Al2O3 on Si(001), Al atom (bonded to 4 O at 1.75 to 1.79 Å; 3.2 Å from the defect's centre; 1.7 Å into the amorphous Al2O3 from the interface) at a Si dangling bond (backed by two Si and one O) with P in place of the Si (charge -1; spin moment 1 μB; 0.8 Å into the Si from the interface) in a stack by HSE06 (remark: one small model of the interface; includes a wider rearrangement of the stack) → ground-state intrinsic atomic orbital (IAO) charge on the aluminum atom 1.31 e
V_Ga close to the interface of Al₂O₃ on the Ga-terminated (001) face of GaAs, depth 6.1 Å into GaAs from interface 1 (top cation-terminated GaAs(001)/Al₂O₃ interface), bonded to 4 As by r²SCAN (remark: one site in one model; a metastable level in HSE06; not converged with the cell's size; a broken-symmetry spin state; the same calculation in HSE06 missed its lab check) → Et − Ev (-1/-2), GaAs 0.14 eV
heavily beryllium-doped 4H-SiC (P6_3mc) with 1.56% carbon-site substitution (7.6×10²⁰ cm⁻³), periodic neutral impurity centers of 3m symmetry, pseudo-cubic site with a first shell of 4 Si, pristine r2SCAN lattice vectors, non-SOC calculation by r²SCAN (remark: not checked against measurements; another form is close in energy, and other methods may prefer it; the valence band edge is ill-defined) → calculated mean energy of the majority-spin Be p level in the gap relative to the VBM 0.62 eV, calculated majority-spin Be p gap-level bottom above the VBM 0.51 eV, calculated top of the majority-spin Be p level in the gap above the valence band edge 0.73 eV, degree of filling of the majority-spin beryllium p level in the forbidden gap 100 %, share on Be of the majority-spin Be p level in the gap 27 %
a Si dangling bond (backed by three O) near the interface of SiO2 on Si(001) (model 3), 3.6 Å into the amorphous SiO2 from interface 2, total charge 0, reaction: Si-H + NH3 → Si-NH2 + H2 by r²SCAN+rVV10 + transition-state theory with a kT/h prefactor (remark: one path at one site in one model; the reactants have a lower arrangement; not checked against measurements) → base-10 logarithm of the zero-point-corrected forward rate in s⁻¹ at 125 °C -2.4, base-10 logarithm of the zero-point-corrected forward rate in s⁻¹ at 400 °C 4.1
hydroxyl-terminated α-Al₂O₃(0001) at a bridging OH coverage of 15.3 nm⁻², B atom (bonded to 3 O of the surface) of the adsorbed product of the step O-H* + (O)2BCl* → (O)3B* + HCl (earlier: BCl3 binds at O-H and loses Cl as HCl, then the grafted group loses Cl as HCl to another O-H), adsorbate coverage of 0.73 per nm² by HSE06 ΔSCF on r²SCAN+rVV10 geometries (remark: its lab check passed, but had no case like this; the product may have lower forms) → binding energy Eb of the boron 1s level with respect to the vacuum level of the surface without adsorbates (calibrated to one measured line) 196.13 eV
monoclinic hafnium(IV) oxide (P2₁/c), Cu–Y defect pair (Cuᵢ–Y_Hf), q = +2 by r²SCAN (remark: such values missed their lab check) → initial-state chemical shift of the oxygen 1s binding energy for one atom 5.2 Å from the centre of the defect, referenced to the perfect lattice 0.58 eV
hexagonal hafnium diboride (P6/mmm), Ta diffusion via vacancies, replacing hafnium, with a hafnium-site vacancy as its partner by optB86b-vdW on r²SCAN geometries (remark: not checked against measurements; activation energies built on it missed their lab check) → migration energy in the (001) plane 7.20 eV, upper-bound activation energy for migration in three dimensions 8.95 eV, maximum saddle-point energy of the dopant-moving jumps, with the lowest dopant–vacancy pair as zero 7.20 eV
gas-phase oxidative addition Ru(Me-amd)2(CO) + Si2H6 → Ru(Me-amd)2(SiH3)2(CO), Me-amd: N,N'-dimethylacetamidinate by ωB97M-V//ωB97X-D3(BJ) → κ_Eck at 100 °C for the highest-lying TS 1, κ_Eck at 200 °C for the highest-lying TS 1, κ_Eck at 300 °C for the highest-lying TS 1, κ_Eck at 400 °C for the highest-lying TS 1
tetragonal germanium(IV) oxide, substitutional Ru on the Ge site (RuGe), charge 0, spin 1, about D2h symmetry, nucleus: Ge with 6 O at 1.86 to 1.91 Å, 3.46 Å from the atom with the most spin, mean of 4 alike by PBEsol on HSE06 geometries (remark: the isotropic part lacks core polarization) → ⁷³Ge isotropic HF parameter a -2.11 MHz, anisotropic ⁷³Ge hyperfine coupling constant b (A∥ = a + 2b) -0.16 MHz
the transition state of the gas-phase ligand exchange MoI4 + SiH(CH3)3 → MoHI3 + SiI(CH3)3, triplet path by ωB97X-D3(BJ) → length of the Mo-I bond being cleaved 2.71 Å, Mayer bond order for the Mo-I bond being cleaved 0.86, length of the Si-H bond being cleaved 1.78 Å, Mayer bond order for the Si-H bond being cleaved 0.29, bond-forming Mo···H distance 1.71 Å, Mayer bond order between the bond-forming Mo and H atoms 0.60
galena (PbS) (Fm-3m), interstitial H by HSE06 → nearest-neighbour distance dNN of H (neighbour: S), charge +1 1.36 Å, nearest-neighbour distance dNN of H (neighbour: Pb), charge -1 2.25 Å
bond cleavage in CH₃CH(CH₃)OH* to yield CH₃CH(CH₃)O* and H* on Ir(111) with an acetylacetonate adlayer of 3.1 ligands nm⁻², 1.61 nm² cell, acac: acetylacetonate by r²SCAN+rVV10//rev-vdW-DF2 (remark: the same calculation in rev-vdW-DF2 missed its lab check on clean surfaces' barriers; the layer has a lower arrangement that the search missed; the search may have missed a lower arrangement of the layer; it binds differently on the clean surface; the clean surface's cell may differ in width) → change in transition-state energy from the clean surface, with both energies relative to the gas 0.56 eV
Ga-site vacancy close to the HfO₂/GaN(0001) interface, 0.9 Å into the GaN from interface 1 (Ga-face (0001) GaN against HfO₂), site bonded to 3 N + 1 O by HSE06 (remark: one site in one model; the defect moves or rebonds away from this site; includes a wider rearrangement of the stack; not converged with the cell's size; this method missed its lab check) → U_eff (q = +3) 1.07 eV, U_eff (q = +2) 0.02 eV, U_eff (q = +1) 0.72 eV, U_eff (q = 0) -1.13 eV
cleavage of Si(SiH₃)F₂-H at the Si-H bond by F⁻ in the presence of NH₄⁺ in aqueous solution, as a model of silicon, associative route in 1 M pre-associated etchant with 3 extra explicit solvent waters, an alternative to the lowest-lying route located by PBE0-D3(BJ)/SMD//B3LYP-D4 (remark: this method missed its lab check; rough, as a constrained structure stands in for a saddle) → ΔG‡(25 °C, largest rise from reactants or any earlier minimum) 82.1 kJ mol⁻¹
cubic zirconium(IV) carbide (Fm3̄m), substitutional Hf on the Zr site (HfZr) by optB86b-vdW on r²SCAN geometries (remark: not checked against measurements) → solution energy of Hf relative to bulk Hf and bulk Zr -0.10 eV
aluminium nitride, substitutional Mn on the Al site (MnAl), charge +2, spin 1, about C3v symmetry, nucleus: N with 4 Al at 1.87 to 1.90 Å, 3.66 Å from the atom with the most spin, mean of 6 alike by PBEsol on HSE06 geometries → isotropic ¹⁴N hfcc 0.46 MHz, dipolar hyperfine coupling T of ¹⁴N (A∥ = A_iso + 2T) 0.18 MHz, ¹⁴N nuclear quadrupole coupling constant 0.09 MHz, Voronoi atomic spin population ρ 0.005 electrons
orthorhombic zirconium disilicide (Cmcm), S interstitial defect (Sᵢ), lowest-energy S defect, S replaces Si by kick-out, CN = 3 Si + 4 Zr, off-lattice displacement of host Si by r²SCAN → QTAIM atomic charge q(S) -1.20 e, QTAIM atomic basin volume of S 18.9 Å^3
MgZnO₂ (Pmc21) with 12.5% of the Mg sites occupied by Si (2.6×10²¹ cm⁻³), neutral dopants arranged periodically in an ordered alloy, fixed undoped r2SCAN cell, without spin-orbit interaction by LAK on r²SCAN geometries (remark: not checked against measurements) → penetration of the Fermi level into the conduction band of the impurity-free host with as many electrons in a uniform positive background 2.200 eV
amorphous Ga-Zn oxide (Ga:Zn = 1:5), Zn atom (bonded to 4 O; 3.29 Å from the defect) at an O vacancy holding one H (charge -1; as H on metal; the missing O was bonded to 1 Ga and 2 Zn; nearest metals Ga at 1.5 Å, Zn at 1.5 Å, Zn at 1.9 Å, Zn at 3.1 Å and Zn at 3.2 Å) by LAK on r²SCAN geometries (remark: such values missed their lab check; a learned potential made the glass; it may ionize in a larger cell; metals trap two of the electrons, and in HSE06 such forms are almost never as stable as charge +1) → ⁶⁷Zn quadrupole coupling C_Q (eQV_zz/h) -22.4 MHz
In-Ga-O in the amorphous phase (In:Ga at. ratio 1:2), O atom (bonded to 1 In and 3 Ga; 3.88 Å from the defect) at an O vacancy (charge +2; the missing O was bonded to 3 In and 1 Ga; nearest metals Ga at 2.3 Å, In at 2.3 Å, In at 2.4 Å, In at 2.7 Å and Ga at 2.9 Å) by LAK on r²SCAN geometries (remark: such values missed their lab check; a learned potential made the glass) → NQCC C_Q for ¹⁷O 3.39 MHz
Hf₀.₅Zr₀.₅O₂:Mg (Pca2₁, 6.25% cation-site substitution, 3.12% of O sites vacant for charge balance), 0% biaxially strained (001) film, disorder represented by a single Hf₁₅Zr₁₅Mg₂O₆₂ SQS, concerted polarization flip via Pbcm as the oxygens pass between cations from one side of their plane to the other by PBEsol (remark: not checked against measurements) → activation barrier for ferroelectric switching 158.7 meV per formula unit, relative energy of the reversed state (initial state = 0, dopants not redistributed) 17.1 meV per formula unit, ferroelectric polarization Ps along c, half of the total reversal 2P_s 68.9 μC cm⁻²
elementary step CHCHCCHO* + * → CHCHCCO* + H* on Rh(100) by rev-vdW-DF2 (remark: not checked against measurements) → ΔE_rxn (species adsorbed separately) 0.18 eV
Si₀.₅Ge₀.₅(100)-(2×1) with one Cl per dimer atom, etch step (*Si)2(*SiCl)GeCl + Cl(g) → (*Si)(*SiCl)GeCl2 + *Si• (Cl• breaking the Ge-Si back bond, from the Ge side), 1.22 nm² cell, Ge site starting with one 2.16 Å bond to Cl and 2.40, 2.41 and 2.46 Å bonds to Si by r²SCAN+rVV10 (remark: its electronic state is in doubt; one random arrangement of the alloy) → bond length of the newly formed Ge–Cl bond in the product state 2.20 Å
Ga-Zn-O in the amorphous phase (Ga:Zn at. ratio 1:2), O atom (bonded to 4 Zn; 3.96 Å from the defect) at an O vacancy (charge +2; the missing O was bonded to 1 Ga and 2 Zn; nearest metals Zn at 2.1 Å, Zn at 2.1 Å, Ga at 2.5 Å, Zn at 2.9 Å and Zn at 3.3 Å) by r²SCAN (remark: such values missed their lab check; a learned potential made the glass; includes a lasting rearrangement of the glass) → NQCC C_Q for ¹⁷O -2.55 MHz, asymmetry ηQ of the quadrupole coupling tensor 0.56
α-tin(II) oxide (P4/nmm), H–F defect pair (Hᵢ–F_O), q = +2, point group C1 by r²SCAN → d(H–O) at the defect (72-atom host supercell, 1 k-point) 0.986 Å, smallest bond length r(F–Sn) at the defect centre (72-site cell, one-point Brillouin-zone sampling) 2.267 Å, total spin magnetic moment 0 μB
monoclinic indium gallium zinc oxide (P2/m), vacancy–Ga defect pair (VZn–GaZn), ordered cation arrangement, net magnetization 1 μB (q = 0), 0 μB (q = -1) by HSE06 (remark: one charge is never the lowest (negative U)) → (0/−) level relative to the valence band maximum 0.84 eV, (0/−) level's depth below the conduction band minimum 2.18 eV
bixbyite In2O3 (Ia-3), Ti on In's site next to interstitial O, charge +2, spin 1/2, on the In site with 6 O at a mean 2.19 Å, about C1 symmetry, nucleus: In with 6 O at 2.10 to 2.31 Å, 4.52 Å from the atom with the most spin by HSE06 → ¹¹⁵In nuclear quadrupole coupling constant 202 MHz, asymmetry of the EFG tensor 0.39, Voronoi atomic spin population ρ -0.001 electrons
α-cristobalite SiO2(101) with 4.9 single silanols per nm², etch step (*NH)SiF2(CH3) + HF(g) + H2O(g) → *NH2 + H2O(g) + SiF3(CH3)(g) (HF breaking the last Si-N back bond, with H2O as the proton's relay), 1.63 nm² cell by rev-vdW-DF2//r²SCAN+rVV10 (remark: not checked against measurements) → total binding energy of the two coadsorbed reactants relative to the free molecules and surface (negative if bound) -1.32 eV, relative energy of the separated products (separated reactants = 0) -0.50 eV, reaction energy E_rxn (separated reactants to separated products, best of the sites sampled) -0.64 eV, energy of the adsorbed products relative to the separated reactants -1.25 eV, desorption energy E_des of both gas-phase products 0.75 eV
gas-phase proton-transfer reaction Ru(CH₃O)F₄ + CH₃OH → Ru(CH₃O)₂F₃ + HF by ωB97X-D3(BJ) (remark: a ground state's spin is unsure) → entropy change of the reaction at 298 K and 1 bar -36.3 J/(mol K), ΔZPE of reaction -3.8 kJ mol⁻¹
Al(Me-amd)Cl2 adsorbed on Al/Cu-terminated η2-CuAl(001) (axes b < c < a), Me-amd: N,N'-dimethylacetamidinate by RPBE//rev-vdW-DF2 (remark: the same calculation in rev-vdW-DF2 missed its lab check) → chemisorption or physisorption energy (negative if bound) -0.59 eV, E_f [Al(s)/CH₄(g)/NH₃(g)/HCl(g)/H₂(g) references] 1.42 eV
transition state of the gas-phase protolysis Sc(Me-amd)3 + H2O2 → Sc(Me-amd)2(OOH) + HMe-amd, singlet path; HMe-amd: N,N'-dimethylacetamidine, Me-amd: N,N'-dimethylacetamidinate by ωB97X-D3(BJ) → bond-forming H···N distance 1.38 Å, Mayer bond order between the bond-forming H and N atoms 0.28
Si(100)(2×1) with two F atoms per dimer (one on each Si), etch step (*Si)2(*SiF)SiF + F(g) → (*Si)2SiF2 + *SiF• (F• breaking the Si-Si dimer bond; biaxially strained by -2%), in-plane cell area of 1.14 nm² by r²SCAN+rVV10 → ΔZPE of reaction, from isolated reactants to product 0.06 eV